Crystal & Symmetry & System & Functional & Remark & Result \\
\hline
HfCu$_{2}$ & P6/mmm & - & optB88-vdW & - & electronic DOS in a window of about ±0.2 eV centered on the Fermi energy 0.481 states/eV per atom; mean magnitude of the group velocity on the Fermi surface 4.541 10⁵ m/s \\
TiPt3Se8 & P-3m1 & neutral F interstitial, 36-atom cell, from the pure elements & PET-MAD-S 1.6 (machine-learned potential) & doubtful: it includes the strain energy of another functional's geometry & formation energy E$_{f}$ -1.80 eV \\
Na5InO4 & Pmmn & (010) surface, 15.2 Å film & r2SCAN+D4 & - & E$_{surf}$ 0.85 J/m2 \\
RhPt$_{5}$Pd$_{4}$(110) & P4/mmm & 3.9 Å film & r2SCAN+SOC & doubtful: it includes the strain energy of another functional's geometry & E$_{surf}$ 2.03 J/m2 \\
Hf$_{2}$Rh$_{2}$Au(100) & P4/mbm & 11.0 Å film & DFT-HSE06 & doubtful: it includes the strain energy of another functional's geometry & E$_{surf}$ 1.84 J/m2 \\
Y$_{2}$Pt$_{2}$In(100) & P4/mbm & 3.8 Å film & DFT-PBEsol & doubtful & electronic DOS in a window of about ±0.2 eV centered on the Fermi energy 0.922 states/eV per atom \\
Sr$_{2}$ZnPAs(100) & Cmc2$_{1}$ & 8.4 Å film & GAM & - & calculated band gap E$_{g}$ 0.50 eV \\
Ni$_{2}$Ge & P-62m & Zn$_\text{Ge}$ center (site 1 of 2), 1 in 9 & PET-OMat-S (machine-learned potential) & - & substitution energy 0.77 eV \\
Bi$_{8}$TeSe$_{3}$S$_{2}$ & Pm & - & r2SCAN+D3(BJ) & - & mean separation ⟨d⟩ between selenium and its 3 closest neighbors 2.879 Å; mean separation ⟨d⟩ between tellurium and its 3 closest neighbors 3.045 Å \\
Al$_{4}$CO$_{4}$ & Cmc2$_{1}$ & P$_\text{C}$ center, 1 in 6 & DFT-r2SCAN & - & substitution energy 2.69 eV \\
Sr$_{2}$IrGa$_{2}$(010) & C2/m & 4.3 Å film & HISS & - & electron work function 2.07 eV \\
NaBaIrH6 & F-43m & Ni substituting for Ir, 1 in 4 & DFT-HSE06 & - & calculated E$_{gap}$ (HOMO-LUMO) 0.000 eV \\